Computed values

1. monoclinic In2GaF5 (C2/c), Sn_In, at the defect's most favorable μ limit: r2SCAN+rVV10 with HSE06 band edges (remark: further charges may be stable) formation energy with Fermi level at valence band top (charge +1) -0.79 eV, formation energy with Fermi level at valence band top (charge 0) 1.22 eV
2. PbSe3 (P21/m), (001) surface, ending in Se over Se and Se, from the bulk band edges: r2SCAN+rVV10 ionization energy 4.80 eV
3. Cr3Ga (Pm-3n), (111) surface, ending in half a plane of Ga over 3 Cr: DFT (r2SCAN) moment within spheres of topmost atoms (Cr) 3.52 μB
4. SrPtGe (P213), dilute Ga solute: DFT (r2SCAN) (remark: it replaces Ge; with a chemical potential of -1.19 eV for the replaced atom) heat of solution from its element -0.95 eV